Computed values

CaMg(AsO₄)F (C2/c, No. 15) / r2SCAN with HSE06 band edges (remark: only lower bounds) / p-type pinning level above the valence band edge 1.68 eV / n-type doping limit below the CBM 1.22 eV
CaFe2O4-type SrY₂O₄, interstitial hydrogen / hybrid DFT (HSE06) / (+1/−1) charge transition level above the VBM 3.58 eV / (+1/−1) charge transition level below the CBM 1.76 eV
rhombohedral BaTiO₃, copper-on-titanium substitution / r2SCAN with HSE06 band edges (remark: further charges may be stable) / ZPL (e⁻ capture at q = -1) 2.38 eV / reorganisation energy λ for electron capture by a centre of charge -1 0.75 eV / ⟨ħω⟩ (e⁻ capture, initial q = -1) 73 meV / lower bound on the Huang–Rhys factor S for electron capture in charge state -1 10.2 / classical barrier for nonradiative electron capture in the -1 charge state 0.89 eV / Eem (radiative e⁻ capture, initial charge -1) 1.63 eV
SrCuScS3 (Cmcm), Li on Sr's site, in the growth that favours it most / r2SCAN with HSE06 band edges / defect formation energy E^f for a mid-gap Fermi level 0.13 eV
BiSbS₃ (C2/m, No. 12) / r2SCAN+rVV10 / monolayer electron affinity 4.24 eV / vertical distance between the top and bottom atoms of a layer 9.30 Å / centre-to-centre layer separation in the crystal 8.39 Å / closest interlayer contact distance 3.32 Å
SrCa(O₂)₂(1 0 0) (C2, No. 5), outermost layer O, subsurface a half-occupied layer of O and SrCa / DFT (r2SCAN) / occupied surface-state level above the bulk VBM 1.18 eV / isotropic part of the surface stress tensor (positive for tension) -1.0 N/m
orthorhombic LaS₂(0 1 0), outermost layer S, subsurface La, from the bulk band edges / DFT (r2SCAN) / ionization potential 5.64 eV
Sr₂CoSbO₆(1 1 1) (C2/m, No. 12), outermost layer 2 O, subsurface O / r2SCAN+U / γ_surf 1.17 J m-2